DFT results

compound; method; remark; ΔG_ads (harmonic approximation, 200 °C, 10 Pa) [eV]; ΔG_ads (harmonic approximation, 300 °C, 10 Pa) [eV]; ΔG_ads (harmonic approximation, 400 °C, 10 Pa) [eV]
CF4 adsorbed on Cu(111); r²SCAN+rVV10//rev-vdW-DF2; the same calculation in rev-vdW-DF2 missed its lab check on binding energies; 0.84; 1.04; 1.24